First-principles data

rock-salt NaF (Fm-3m)
functional: HSE06
calculated Eg (direct): 8.47 eV
experiment: band gap 11.5 eV (approximate)

titanium(IV) chloride (TiCl₄) (P2₁/c, monoclinic)
functional: HSEsol
calculated Eg (direct): 4.94 eV

CdI2-type titanium dichloride
functional: r2SCAN+rVV10
calculated Eg (direct): 0.86 eV

potassium peroxide (K₂O₂) (Cmce, orthorhombic)
functional: optB88-vdW
calculated Eg (direct): 2.58 eV